Calculated properties

Task: estimate the the study of adsorption in HSE06+D4 (starting from r2SCAN's structures) result for the (130) face of strontium lanthanum oxide Sr₂La₂O₅ (Cmcm).
Answer: F* adsorption energy ΔE_ads (hybrid DFT, HSE06+D4) 0.181 eV

Q: What does the study of adsorption in HSE06+D4 (starting from r2SCAN's structures) give for the (31-2) surface of SrCa4O5 (C2/m)?
A: The F* adsorption energy ΔE_ads (hybrid DFT, HSE06+D4) is 0.91 eV.

Q: What does the study of adsorption in HSE06+D4 (starting from r2SCAN's structures) give for the (001) face of barium indium gallium oxide Ba₂InGaO₅ (Imma)?
A: The F* adsorption energy ΔE_ads (hybrid DFT, HSE06+D4) is -0.037 eV.

Q: What does the study of adsorption in HSE06+D4 (starting from r2SCAN's structures) give for the (001) face of strontium calcium oxide Sr₄CaO₅ (I4/m)?
A: The F* adsorption energy ΔE_ads (hybrid DFT, HSE06+D4) is 0.763 eV.

Task: estimate the the study of adsorption in HSE06+D4 (starting from r2SCAN's structures) result for the α-Ga₂O₃ (0001) surface (R3̄c) (slab: large).
Answer: F* adsorption energy ΔE_ads (hybrid DFT, HSE06+D4) 1.63 eV

Q: What does the study of adsorption in HSE06+D4 (starting from r2SCAN's structures) give for the (110) surface of pyrochlore La2Hf2O7 (Fd-3m)?
A: The F* adsorption energy ΔE_ads (hybrid DFT, HSE06+D4) is -1.717 eV.

Q: What does the study of adsorption in HSE06+D4 (starting from r2SCAN's structures) give for the (100) face of strontium calcium hafnium oxide SrCa₃Hf₄O₁₂ (Pm) (remark: on one of two sides that nearly tie)?
A: The F* adsorption energy ΔE_ads (hybrid DFT, HSE06+D4) is 0.611 eV.

Q: What does the study of adsorption in HSE06+D4 (starting from r2SCAN's structures) give for the (100) face of barium calcium zirconium oxide BaCaZr₂O₆ (Imm2)?
A: The F* adsorption energy ΔE_ads (hybrid DFT, HSE06+D4) is 0.368 eV.

Q: What does the study of adsorption in HSE06+D4 (starting from r2SCAN's structures) give for the (131) face of calcium zinc oxide Ca₅ZnO₆ (C2/m)?
A: The F* adsorption energy ΔE_ads (hybrid DFT, HSE06+D4) is 0.797 eV.

Q: What does the study of adsorption in HSE06+D4 (starting from r2SCAN's structures) give for the (001) surface of BaLa2ZnO5 (I4/mcm)?
A: The F* adsorption energy ΔE_ads (hybrid DFT, HSE06+D4) is -0.378 eV.

Task: estimate the the study of adsorption in HSE06+D4 (starting from r2SCAN's structures) result for the (0001) surface of Sc4In2O9 (P-3c1).
Answer: F* adsorption energy ΔE_ads (hybrid DFT, HSE06+D4) 0.945 eV

Q: What does the study of adsorption in HSE06+D4 (starting from r2SCAN's structures) give for the Ruddlesden-Popper SrLa₂Al₂O₇ (100) surface (I4/mmm)?
A: The F* adsorption energy ΔE_ads (hybrid DFT, HSE06+D4) is 0.547 eV.

Task: estimate the the study of adsorption in HSE06+D4 (starting from r2SCAN's structures) result for the (110) surface of Sr3CaO4 (Pm-3m).
Answer: F* adsorption energy ΔE_ads (hybrid DFT, HSE06+D4) 0.313 eV

Q: What does the study of adsorption in HSE06+D4 (starting from r2SCAN's structures) give for the (001) surface of Sr3Al2O6 (I4/mmm)?
A: The F* adsorption energy ΔE_ads (hybrid DFT, HSE06+D4) is 1.552 eV.

Task: estimate the the study of adsorption in HSE06+D4 (starting from r2SCAN's structures) result for the (001) face of calcium aluminum oxide Ca₃Al₂O₆ (I4/mmm).
Answer: F* adsorption energy ΔE_ads (hybrid DFT, HSE06+D4) 1.546 eV

Q: What does the study of adsorption in HSE06+D4 (starting from r2SCAN's structures) give for the orthorhombic LaScO₃ (100) surface?
A: The F* adsorption energy ΔE_ads (hybrid DFT, HSE06+D4) is 0.324 eV.

Q: What does the study of adsorption in HSE06+D4 (starting from r2SCAN's structures) give for the CaC2-type BaO₂ (001) surface (slab: large)?
A: The F* adsorption energy ΔE_ads (hybrid DFT, HSE06+D4) is 1.176 eV.